With DFT (r2SCAN), we obtain for titanium mononitride (lattice parameters set to HfN values) (remark: without LO-TO splitting) a highest optical phonon frequency at Γ of 307 cm^-1. With AM05, we obtain for RhRu$_5$NbTa [Pmm2] an enthalpy of formation of -0.2 eV/atom. Calculations on AlB2-type yttrium diboride (-1% axial strain in the [11-20] direction) with DFT (PBEsol) (remark: without LO-TO splitting) yield a highest optical phonon frequency at Γ of 630 cm^-1. Calculations on InAl$_2$GaO$_6$ [Cm] (ε$_{biax}$ = -1% in the (001) plane) with MACE-MPA-0 (machine-learned potential) yield a total energy per atom referenced to zero strain of 1.453 meV/atom and a mean in-plane stress (negative in compression) of -2.070 GPa.